{"formula": "Ca3InN3", "sg": "Cmcm, orthorhombic", "xc": "DFT (r2SCAN)", "bandgap pressure coefficient α_P [meV/GPa]": 5.9, "calculated bandgap volume deformation potential α_V [eV]": -0.45, "calculated volume deformation potential of the minimum direct band gap [eV]": -0.45, "hydrostatic bulk modulus [GPa]": 77.5}
{"formula": "PuCuIn5", "sg": "P4/mmm", "xc": "DFT (r2SCAN)", "unscreened plasma frequency [eV]": 3.34, "RMS Fermi velocity [×10⁵ m/s]": 4.20, "ρ·λ [×10⁻¹⁶ Ω m²]": 23.2, "minimum unscreened plasma frequency [eV]": 2.05, "largest intraband plasma frequency [eV]": 3.82, "product of bulk resistivity and mean free path (ρ_0λ) along the optimal axis [×10⁻¹⁶ Ω m²]": 18.2}
{"formula": "TaRu4Ga3", "sg": "I4/mmm", "xc": "DFT (r2SCAN)", "Ta-site V_zz [×10²¹ V/m²]": -4.51, "Ta quadrupolar asymmetry parameter η_Q": 0.00, "Ta quadrupolar coupling constant C_Q (absolute value) [MHz]": 346, "highest ν_NQR(Ta) [MHz]": 74.1, "Ru-site V_zz [×10²¹ V/m²]": -0.65, "Ru quadrupolar asymmetry parameter η_Q": 0.40}
{"formula": "Ca8Mg2Sn", "sg": "Immm, orthorhombic", "case": "119Sn Mössbauer effect", "xc": "DFT (r2SCAN)", "Sn Mössbauer shift δ (w.r.t. CaSnO3 or SnO2) [mm/s]": 1.91, "Sn Mössbauer ΔE_Q [mm/s]": 1.10, "Sn-site V_zz [×10²¹ V/m²]": -11.9, "Sn quadrupolar asymmetry parameter η_Q": 0.86}
{"formula": "Cu2GaS4Sb", "sg": "Pmn21, orthorhombic", "xc": "DFT (r2SCAN)", "Ga quadrupolar coupling constant C_Q (absolute value) [MHz]": 11.8, "highest ν_NQR(Ga) [MHz]": 5.92, "Sb-site V_zz [×10²¹ V/m²]": 5.40, "Sb quadrupolar asymmetry parameter η_Q": 0.42, "Sb quadrupolar coupling constant C_Q (absolute value) [MHz]": 70.9, "highest ν_NQR(Sb) [MHz]": 20.6}
{"formula": "O7Rb2SrTa2", "sg": "I4/mmm, tetragonal", "xc": "DFT (r2SCAN)", "d_NN(Ta–O) [Å]": 1.85, "d_NN(Sr–O) [Å]": 2.76, "d_NN(Rb–O) [Å]": 2.86}
{"formula": "As2CsMgPZn3", "sg": "Pmm2, orthorhombic", "xc": "DFT (r2SCAN)", "m*_h,a [m₀]": 0.37, "b-axis hole mass m_h,b [m₀]": 0.63, "hole effective mass along the c axis [m₀]": 3.2}
{"formula": "LiSe2Tl3", "sg": "C2/m, monoclinic", "xc": "r2SCAN+rVV10", "volume [Å³ per atom]": 29.0}